Task: estimate the r2SCAN+rVV10 with HSE06 band edges result for I41/a NbO2(100)/I-42d AgInSe2(101).
Answer: hole barrier from NbO2 into AgInSe2 -0.131 eV and electron barrier from AgInSe2 into NbO2 0.503 eV

Task: estimate the r2SCAN+rVV10 result for R-3m KDyS2(10-11) with a C2/m As2Te3(001) overlayer.
Answer: work of separation (WoS) 0.411 J m⁻², smallest cross-interface atomic separation 3.20 Å and interface dipole potential step ΔV 1.08 eV

Task: estimate the r2SCAN+rVV10 with HSE06 band edges result for I-42d ZnSiAs2(110)/Pnma GdGaO3(001), coincidence cell 2 (remark: 4f levels left out).
Answer: hole barrier from ZnSiAs2 into GdGaO3 3.53 eV and electron barrier from GdGaO3 into ZnSiAs2 -0.596 eV

Q: What does r2SCAN+rVV10 with HSE06 band edges give for F-43m GaP(110) on F-43m ZrCoBi(110)?
A: The hole barrier from GaP into ZrCoBi is -0.213 eV and the electron barrier from ZrCoBi into GaP is 0.705 eV.

Q: What does r2SCAN+rVV10 give for F-43m ZnSe(111)A with a P63/mmc Ti2AlN(0001) overlayer?
A: The smallest cross-interface atomic separation is 2.50 Å and the interface dipole potential step ΔV is 1.58 eV.

Task: estimate the DFT (r2SCAN) result for a (101) slab of tetragonal NaNbO3 in P4/mbm, no. 127.
Answer: specific surface energy 0.97 J m⁻²

Task: estimate the r2SCAN+rVV10 result for P-31c Ti3O(10-11) on P4/mbm RbAlF4(001).
Answer: smallest cross-interface atomic separation 1.88 Å and interface dipole potential step ΔV 4.11 eV

Q: What does r2SCAN+rVV10 give for I-42d CuGaS2(110) with a C2221 BaNb2O6(010) overlayer?
A: The work of separation (WoS) is 0.793 J m⁻², the smallest cross-interface atomic separation is 1.90 Å and the interface dipole potential step ΔV is -1.51 eV.

Q: What does r2SCAN+rVV10 with HSE06 band edges give for Pnma LaYO3(001) on Cmcm BaPdS2(110)?
A: The hole barrier from LaYO3 into BaPdS2 is -1.24 eV and the electron barrier from BaPdS2 into LaYO3 is 3.91 eV.

Task: estimate the r2SCAN+rVV10 with HSE06 band edges result for Pa-3 MgSe2(110)/I41/amd HfSiO4(101).
Answer: hole barrier from MgSe2 into HfSiO4 3.33 eV and electron barrier from HfSiO4 into MgSe2 -1.29 eV

Task: estimate the r2SCAN+rVV10 result for P63/mmc Ti2AlN(0001) with a R-3m Ti5Al2C3(0001) overlayer.
Answer: work of separation (WoS) 4.90 J m⁻², smallest cross-interface atomic separation 2.82 Å and contact potential difference Φ(Ti5Al2C3) − Φ(Ti2AlN) -0.538 eV

Q: What does r2SCAN+rVV10 give for I41/a SrAu2O4(101) with a P63/mmc VP(10-10) overlayer?
A: The smallest cross-interface atomic separation is 1.62 Å and the interface dipole potential step ΔV is 1.47 eV.